Simulation summary

Calculations on Nb on Zr's site next to Y on Zr's site in monoclinic ZrO2 (P21/c) (charge +1, spin 1/2, about C1 symmetry) with DD-PBE0 on HSE06 geometries yield a net spin on all the Nb atoms of 0.00 electrons, a net spin on all the O atoms of 1.04 electrons, a net spin on all the Y atoms of -0.01 electrons and a net spin on all the Zr atoms of -0.04 electrons.